Calculated properties

When RhPd2Pt [P63/mmc] is calculated with DFT-r2SCAN, the maximum ρλ over the transport axes is 17.2 ×10⁻¹⁶ Ω m².

When monoclinic BaAg$_{3}$Bi$_{2}$ [C2/m, No. 12] is calculated with r2SCAN+rVV10, the maximum ρλ over the transport axes is 117 ×10⁻¹⁶ Ω m².